crystal & symmetry & system & method & remark & ΔE$_f$ [eV] \\
\hline
tetragonal Y$_2$Pt$_3$CuGa$_4$ & P-4m2 & neutral $\mathrm{Y_{i}}$ defect, 30-atom cell, from the pure elements & r2SCAN+SOC & doubtful: it includes the strain energy of another functional's geometry & 1.50 \\
triclinic Ti$_2$N$_2$O & P1 & neutral $\mathrm{Vac_{O}}$ defect (site 1 of 3), 30-atom cell, from the pure elements & optB86b-vdW & doubtful: it includes the strain energy of another functional's geometry & 4.60 \\
tetragonal MnPd$_{12}$Sb$_3$ & P4/mmm & neutral $\mathrm{Vac_{Sb}}$ defect (site 2 of 2), 32-atom cell, from the pure elements & PBEsol & - & 2.97 \\
cubic Fr$_2$NaAsBr$_6$ & Fm-3m & neutral $\mathrm{Vac_{Fr}}$ defect, 40-atom cell, from the pure elements & LAK & doubtful: it includes the strain energy of another functional's geometry & 5.35 \\
rhombohedral Y$_2$Sc$_2$In$_3$N$_7$ & R3m & neutral $\mathrm{Vac_{In}}$ defect (site 1 of 3), 42-atom cell, from the pure elements & PBEsol & doubtful: it relaxed to a cell whose proportions differ from the given one's by over 8% & 5.31 \\
tetragonal Cu$_2$GaAl$_3$ & P-4m2 & neutral $\mathrm{Vac_{Al}}$ defect (site 3 of 3), 48-atom cell, from the pure elements & SOGGA & doubtful: it includes the strain energy of another functional's geometry & 2.18 \\
orthorhombic Ti$_3$VN$_4$ & Cmmm & neutral $\mathrm{Va_{V}}$ defect, 32-atom cell, from the pure elements & r2SCAN & - & 1.71 \\
trigonal WTiMo2S8 & P3m1, no. 156 & neutral vacant sulfur site (Va_S) (site 2 of 8), 36-atom cell, from the pure elements & r2SCAN & doubtful: it includes the strain energy of another functional's geometry & 3.11 \\
monoclinic SnHf$_2$MoS$_8$ & C2/m & neutral $\mathrm{Vac_{Hf}}$ defect, 24-atom cell, from the pure elements & HSE06 & doubtful: it includes the strain energy of another functional's geometry & 7.27 \\
SrPt3Ga2 & P6/mmm & neutral Sr vacancy, 36-atom cell, from the pure elements & PBEsol & - & 3.36 \\
triclinic In$_3$AlAs$_2$Sb$_2$ & P1 & neutral $\mathrm{Vac_{Al}}$ defect, 32-atom cell, from the pure elements & TM & doubtful: it includes the strain energy of another functional's geometry & 2.70 \\
trigonal LiTl$_2$GaF$_6$ & P-3m1 & neutral $\mathrm{Vac_{Tl}}$ defect, 30-atom cell, from the pure elements & LDA & doubtful: it includes the strain energy of another functional's geometry & 2.67 \\
trigonal In$_2$AlPSb$_2$ & P3m1 & neutral $\mathrm{Vac_{P}}$ defect (next to 4 In), 48-atom cell, from the pure elements & LDA & doubtful: it includes the strain energy of another functional's geometry & 1.88 \\
triclinic Ca$_3$Mg$_7$In$_4$ & P-1 & neutral $\mathrm{H_{i}}$ defect, 28-atom cell, from the pure elements & TM & doubtful: it includes the strain energy of another functional's geometry & 0.05 \\
hexagonal Mg$_3$PtPd$_2$Zn$_3$ & P-62m & neutral $\mathrm{O_{i}}$ defect, 27-atom cell, from the pure elements & r2SCAN & - & -2.53 \\
trigonal TiNbCSn & P-3m1 & neutral $\mathrm{Nb_{Ti}}$ defect, 32-atom cell, from the pure elements & r2SCAN & - & 0.63 \\